{"formula": "thermal ALD of Mo2N on Mo/N-terminated β-Mo2N(001) from MoF6, then NH3, then H2", "case": "doses: 10 Pa for 2 s then 100 Pa for 10 s then 100 Pa for 10 s, with 5 s purges", "xc": "a mean-field microkinetic model on RPBE//rev-vdW-DF2 (worse than guessing on published processes)", "remark": "this model missed its lab check; the model lacks some of a nitride's states, so a lack of growth may be false; saturation is unsure, as dense layers rebuild the surface; no growth of Mo2N; that may be false, as this functional puts deposition too far uphill", "net number of Mo atoms deposited per unit area per cycle at 100 °C [atoms/nm²]": 0.00, "net number of N atoms deposited per unit area per cycle at 100 °C [atoms/nm²]": 0.00, "net number of Mo atoms deposited per unit area per cycle at 200 °C [atoms/nm²]": 0.00, "net number of N atoms deposited per unit area per cycle at 200 °C [atoms/nm²]": 0.0088}
{"formula": "As vacancy in the interface region of Al2O3 on As-terminated In0.5Ga0.5As(001)", "case": "at 6.8 Å into In0.5Ga0.5As off interface 1, the As-terminated In0.5Ga0.5As (001) upper face bordering Al2O3, with bonds to 2 Ga and 2 In", "xc": "HSE06", "remark": "one site in one model; shallow levels aren't counted", "thermodynamically stable charge state for all Fermi levels in the In0.5Ga0.5As gap [e]": 1}
{"formula": "gas-phase oxidative addition MoHCp(CO)2 + Si2H6 → MoH(SiH3)2Cp(CO)2", "xc": "transition-state theory with Eckart tunneling on r2SCAN-D4//ωB97X-D3(BJ)", "remark": "the same calculation in ωB97M-V missed its lab check on rates; overstated, as the saddle lies below the reactants; may be far slower at low pressure", "log10 k at 100 °C (high-pressure limit, k in cm³ molecule⁻¹ s⁻¹)": -10.3, "log10 k at 200 °C (high-pressure limit, k in cm³ molecule⁻¹ s⁻¹)": -11.2, "log10 k at 300 °C (high-pressure limit, k in cm³ molecule⁻¹ s⁻¹)": -11.8, "log10 k at 400 °C (high-pressure limit, k in cm³ molecule⁻¹ s⁻¹)": -12.3}
{"formula": "Mg3CdTe4", "sg": "P-43m", "case": "Ga on Cd's site, an ordered alloy", "xc": "DD-RSH-CAM", "r_min(Ga–Te), charge state q = +1 [Å]": 2.65, "distance of the Ga atom from the lattice site, charge +1 [Å]": 0.01}